DFT results

| compound | case | functional | remark | ²H quadrupole coupling constant C_Q [MHz] | quadrupolar asymmetry |
|---|---|---|---|---|---|
| amorphous Ga-Zn-O with Ga:Zn = 1:5 | H atom (neighbours Zn at 1.61 Å (which has 3 O), Zn at 1.76 Å (4 O); nearest O at 2.60 and 2.71 Å) at interstitial H (charge -1; as H on metal; nearest metals Zn at 1.6 Å, Zn at 1.8 Å, Zn at 3.1 Å, Zn at 3.2 Å and Ga at 3.3 Å) | r2SCAN meta-GGA | such values missed their lab check, which had only other elements; a learned potential made the glass; usually not the lowest form at this charge | 0.090 | 0.02 |
| a-InGaZnO (In:Ga:Zn = 3:2:1) | H atom (of a hydroxyl; nearest O at 0.983 and 1.81 Å; its O has Ga at 2.04 Å (which has 5 O), In at 2.19 Å (6 O), In at 2.27 Å (4 O)) at interstitial H (charge -1; as a hydroxyl; nearest metals Ga at 2.5 Å, Ga at 2.6 Å, Ga at 2.6 Å, In at 2.8 Å and In at 2.8 Å) | LAK on r²SCAN geometries | such values missed their lab check, which had only other elements; a learned potential made the glass; it may ionize in a larger cell; metals trap two of the electrons, and in HSE06 such forms are almost never as stable as charge +1; includes a lasting rearrangement of the glass | 0.234 | 0.04 |
| amorphous In-Zn-O with In:Zn = 1:5 | H atom (of a hydroxyl; nearest O at 0.993 and 1.67 Å; its O has Zn at 1.97 Å (which has 4 O), Zn at 2.09 Å (4 O), Zn at 2.22 Å (5 O)) at interstitial H (charge +1; as a hydroxyl; nearest metals Zn at 2.3 Å, Zn at 2.4 Å, Zn at 2.5 Å, Zn at 2.5 Å and Zn at 2.8 Å) | LAK on r²SCAN geometries | such values missed their lab check, which had only other elements; a learned potential made the glass | 0.206 | 0.06 |
| amorphous Ga-Zn-O with Ga:Zn = 2:1 | H atom (neighbours Ga at 1.60 Å (which has 3 O), Ga at 1.94 Å (4 O); nearest O at 2.40 and 2.60 Å) at an O vacancy with two H 3.4 and 5.8 Å away (charge +2; as one H on metal and a hydroxyl; the missing O was bonded to 2 Ga and 1 Zn; the metals nearest to the vacant site are Ga at 1.7 Å, Ga at 2.0 Å, Zn at 2.2 Å, Ga at 3.3 Å and Zn at 3.4 Å) | r2SCAN meta-GGA | such values missed their lab check, which had only other elements; a learned potential made the glass; includes a lasting rearrangement of the glass | 0.064 | 0.34 |
| a-InGaZnO (In:Ga:Zn = 1:3:6) | H atom (of a hydroxyl; nearest O at 0.988 and 1.68 Å; its O has Zn at 1.94 Å (which has 5 O), In at 2.19 Å (4 O), Ga at 2.32 Å (5 O)) at interstitial H (charge -1; as a hydroxyl; nearest metals Zn at 2.4 Å, Zn at 2.4 Å, Ga at 2.6 Å, In at 2.7 Å and Ga at 3.0 Å) | HSE06 on r²SCAN geometries | such values missed their lab check, which had only other elements; a learned potential made the glass; metals trap two of the electrons, and in HSE06 such forms are almost never as stable as charge +1; includes a lasting rearrangement of the glass | 0.216 | 0.04 |
| glassy Ga2O3 | H atom (neighbours Ga at 1.57 Å (which has 4 O), Ga at 2.07 Å (3 O); nearest O at 2.36 and 2.46 Å) at an O vacancy holding one H (charge -1; as H on metal; the missing O was bonded to 3 Ga; nearest metals Ga at 1.4 Å, Ga at 1.7 Å, Ga at 2.1 Å, Ga at 3.1 Å and Ga at 3.5 Å) | HSE06 on r²SCAN geometries | such values missed their lab check, which had only other elements; a learned potential made the glass; metals trap two of the electrons | 0.073 | 0.23 |
| amorphous InGaZnO4 | H atom (of a hydroxyl; nearest O at 0.967 and 2.15 Å; its O has Ga at 1.91 Å (which has 4 O), Ga at 2.12 Å (5 O)) at interstitial H (charge -1; as a hydroxyl; nearest metals Ga at 2.6 Å, Ga at 2.7 Å, In at 2.9 Å, Ga at 3.0 Å and Ga at 3.4 Å) | LAK on r²SCAN geometries | such values missed their lab check, which had only other elements; a learned potential made the glass; metals trap two of the electrons, and in HSE06 such forms are almost never as stable as charge +1; includes a lasting rearrangement of the glass | 0.293 | 0.05 |
| a-InGaZnO (In:Ga:Zn = 5:1:6) | H atom (of a hydroxyl; nearest O at 0.974 and 2.11 Å; its O has Zn at 2.01 Å (which has 4 O), Zn at 2.08 Å (4 O), Zn at 2.14 Å (5 O)) at interstitial H (charge +1; as a hydroxyl; nearest metals Zn at 2.5 Å, Zn at 2.5 Å, Zn at 2.5 Å, Zn at 2.6 Å and Zn at 2.8 Å) | r2SCAN meta-GGA | such values missed their lab check, which had only other elements; a learned potential made the glass; includes a lasting rearrangement of the glass | 0.273 | 0.01 |
| a-InGaZnO (In:Ga:Zn = 1:4:1) | H atom (of a hydroxyl; nearest O at 0.983 and 1.70 Å; its O has Ga at 1.89 Å (which has 3 O), In at 2.22 Å (6 O)) at an O vacancy holding two H (charge +2; as one H on metal and a hydroxyl; the missing O was bonded to 3 Ga; nearest metals Ga at 1.5 Å, Zn at 2.9 Å, Ga at 3.0 Å, Ga at 3.0 Å and Ga at 3.0 Å) | HSE06 on r²SCAN geometries | such values missed their lab check, which had only other elements; a learned potential made the glass; includes a lasting rearrangement of the glass | 0.234 | 0.09 |
| amorphous In-Zn oxide (In:Zn = 1:2) | H atom (neighbours Zn at 1.75 Å (which has 4 O), In at 2.02 Å (5 O), In at 2.11 Å (4 O); nearest O at 2.53 and 2.64 Å) at interstitial H (charge -1; as H on metal; nearest metals Zn at 1.8 Å, In at 2.0 Å, In at 2.1 Å, Zn at 2.9 Å and Zn at 2.9 Å) | r2SCAN meta-GGA | such values missed their lab check, which had only other elements; a learned potential made the glass; usually not the lowest form at this charge; includes a lasting rearrangement of the glass | -0.036 | 0.36 |
| amorphous In-Zn-O with In:Zn = 1:3 | H atom (of a hydroxyl; nearest O at 1.006 and 1.62 Å; its O has Zn at 2.00 Å (which has 4 O), Zn at 2.01 Å (4 O), In at 2.24 Å (3 O)) at interstitial H (charge -1; as a hydroxyl; nearest metals Zn at 2.3 Å, Zn at 2.4 Å, Zn at 2.4 Å, In at 2.7 Å and Zn at 2.8 Å) | LAK on r²SCAN geometries | such values missed their lab check, which had only other elements; a learned potential made the glass; it may ionize in a larger cell; metals trap two of the electrons, and in HSE06 such forms are almost never as stable as charge +1; includes a lasting rearrangement of the glass | 0.173 | 0.05 |
| amorphous In-Ga-O with In:Ga = 1:5 | H atom (neighbours Ga at 1.61 Å (which has 3 O), In at 1.97 Å (5 O); nearest O at 2.54 and 2.55 Å) at an O vacancy holding one H (charge +1; as H on metal; the missing O was bonded to 1 In and 2 Ga; nearest metals Ga at 1.7 Å, In at 2.1 Å, Ga at 2.3 Å, Ga at 3.2 Å and Ga at 3.4 Å) | LAK on r²SCAN geometries | such values missed their lab check, which had only other elements; a learned potential made the glass | 0.085 | 0.11 |
| amorphous Ga-Zn-O with Ga:Zn = 1:2 | H atom (neighbours Zn at 1.60 Å (which has 4 O), Zn at 1.97 Å (4 O); nearest O at 2.40 and 2.69 Å) at interstitial H (charge -1; as H on metal; nearest metals Zn at 1.6 Å, Zn at 2.0 Å, Zn at 2.4 Å, Ga at 2.5 Å and Ga at 2.9 Å) | LAK on r²SCAN geometries | such values missed their lab check, which had only other elements; a learned potential made the glass; usually not the lowest form at this charge; includes a lasting rearrangement of the glass | 0.056 | 0.30 |
| amorphous In-Ga oxide (In:Ga = 1:1) | H atom (neighbours Ga at 1.74 Å (which has 4 O), In at 1.91 Å (5 O); nearest O at 2.36 and 2.38 Å) at interstitial H (charge -1; as H on metal; nearest metals Ga at 1.7 Å, In at 1.9 Å, Ga at 2.9 Å, Ga at 3.0 Å and In at 3.5 Å) | r2SCAN meta-GGA | such values missed their lab check, which had only other elements; a learned potential made the glass; usually not the lowest form at this charge | 0.042 | 0.70 |
| amorphous In-Ga-O with In:Ga = 1:2 | H atom (of a hydroxyl; nearest O at 1.007 and 1.53 Å; its O has Ga at 2.09 Å (which has 5 O), In at 2.23 Å (5 O), In at 2.35 Å (6 O)) at interstitial H (charge +1; as a hydroxyl; nearest metals Ga at 2.3 Å, In at 2.4 Å, In at 2.6 Å, Ga at 2.7 Å and In at 2.9 Å) | HSE06 on r²SCAN geometries | such values missed their lab check, which had only other elements; a learned potential made the glass | 0.168 | 0.12 |
| a-InGaZnO (In:Ga:Zn = 2:1:3) | H atom (of a hydroxyl; nearest O at 0.987 and 1.83 Å; its O has Zn at 1.99 Å (which has 4 O), Zn at 2.13 Å (4 O), Zn at 2.16 Å (5 O)) at interstitial H (charge +1; as a hydroxyl; nearest metals Zn at 2.3 Å, Zn at 2.5 Å, Zn at 2.5 Å, Zn at 2.6 Å and Ga at 2.8 Å) | LAK on r²SCAN geometries | such values missed their lab check, which had only other elements; a learned potential made the glass | 0.230 | 0.01 |